Computed values

crystal & symmetry & case & functional & result \\
\hline
orthorhombic GaTaTiC & Pnma & - & DFT-PBE & density 9.18 g/cm³; cohesive energy 6.67 eV/atom; states at Fermi level 0.31 per eV per atom \\
CsAuPb4 & I4/mcm & - & DFT-r2SCAN & density 8.27 g/cm³; energy above competing phases 66 meV/atom; cohesive energy 2.72 eV/atom; states at Fermi level 0.43 per eV per atom \\
orthorhombic AgBa2O3 & Immm & - & DFT-r2SCAN & density 6.55 g/cm³; energy above competing phases -44 meV/atom; cohesive energy 4.62 eV/atom \\
cubic ZnPd2Zr & Fm-3m & - & DFT-PBE & density 9.19 g/cm³; energy above competing phases 1 meV/atom; cohesive energy 4.33 eV/atom; states at Fermi level 0.64 per eV per atom \\
NbVN2 & P-6m2 & - & DFT-r2SCAN & density 7.33 g/cm³; energy above competing phases 75 meV/atom; cohesive energy 6.44 eV/atom; states at Fermi level 0.10 per eV per atom \\
trigonal Fe2SiO6 & P312 & - & r2SCAN+U & density 4.77 g/cm³; energy above competing phases 165 meV/atom \\
rhombohedral Cr3MnY4O14 & R-3m & - & r2SCAN+U & density 5.35 g/cm³; energy above competing phases 27 meV/atom \\
Rb2LiInI6 & Fm-3m & - & r2SCAN+rVV10 & density 4.40 g/cm³; energy above competing phases 55 meV/atom; cohesive energy 2.62 eV/atom \\
monoclinic cobalt tetrafluoride & P2_1/c & - & PBE+U & density 2.98 g/cm³ \\
NaCa4Mg4In & P4/m & - & DFT-r2SCAN & density 2.19 g/cm³; energy above competing phases 88 meV/atom; cohesive energy 2.00 eV/atom; states at Fermi level 0.62 per eV per atom \\
Be4Ti3O8 & C2/m & - & DFT-PBE & density 3.78 g/cm³; energy above competing phases 91 meV/atom; cohesive energy 6.38 eV/atom; states at Fermi level 0.21 per eV per atom \\
Rb2FeI4 & P-1 & - & r2SCAN+U+rVV10 & density 4.06 g/cm³; energy above competing phases -11 meV/atom \\
triclinic Hf5Sc2O13 & P1 & - & DFT-PBE & density 8.53 g/cm³ \\
CsRuCl6 & R-3m & - & r2SCAN+rVV10 & density 3.31 g/cm³; energy above competing phases 8 meV/atom; cohesive energy 3.10 eV/atom \\
tetragonal LaAgSe & P4/nmm & - & DFT-r2SCAN & density 6.88 g/cm³; energy above competing phases 185 meV/atom; cohesive energy 4.43 eV/atom; states at Fermi level 0.29 per eV per atom \\
orthorhombic TlLi2 & Cmcm & - & DFT-PBE & density 6.21 g/cm³; energy above competing phases -5 meV/atom; cohesive energy 1.98 eV/atom; states at Fermi level 0.29 per eV per atom \\
cubic AuAgMgCa & F-43m & - & DFT-r2SCAN & density 7.28 g/cm³; energy above competing phases 67 meV/atom; cohesive energy 2.99 eV/atom; states at Fermi level 0.42 per eV per atom \\
Fe3GaAs & P-6m2 & - & DFT-PBE & density 7.51 g/cm³; cohesive energy 4.16 eV/atom; states at Fermi level 0.65 per eV per atom \\
trigonal Au2Rb3Cl & P-3m1 & - & DFT-r2SCAN & density 5.71 g/cm³; energy above competing phases 43 meV/atom; cohesive energy 2.65 eV/atom \\
hexagonal cesium platinide & P6_3/mmc & - & r2SCAN+rVV10 & density 7.08 g/cm³; cohesive energy 2.65 eV/atom \\
orthorhombic TiRb2Se3 & Cmcm & - & DFT-PBE & density 3.79 g/cm³; cohesive energy 3.70 eV/atom \\
hexagonal CuCeGe & P6_3/mmc & - & DFT-PBE & density 7.39 g/cm³; energy above competing phases -52 meV/atom; cohesive energy 4.46 eV/atom; states at Fermi level 1.56 per eV per atom \\
monoclinic Bi2CsF7 & Cc & without spin polarization & DFT-r2SCAN & density 6.30 g/cm³; cohesive energy 3.79 eV/atom \\
monoclinic Mn2NiF6 & P2/m & - & r2SCAN+U & density 4.00 g/cm³ \\